Formula, Case, Method, Remark, Initial-state chemical shift of the O 1s binding energy from its mean in the defect-free film [eV], Initial-state O 1s core-level binding energy shift relative to the same atom in the defect-free structure [eV]
amorphous InGaZnO₄, "O atom (bonded to 4 In; 3.46 Å from the defect) at an O vacancy holding one H (charge -1; as H on metal; the missing O was bonded to 1 In, 1 Ga and 2 Zn; nearest metals Ga at 2.0 Å, In at 2.1 Å, Zn at 2.3 Å, Zn at 2.4 Å and In at 3.6 Å)", r²SCAN, "not checked against measurements; a learned potential made the glass; it may ionize in a larger cell; metals trap two of the electrons, and in HSE06 such forms are almost never as stable as charge +1; without the cell's charged background, about 0.2 eV higher per unit of positive charge; with the core hole its sign may differ", 0.09, -0.33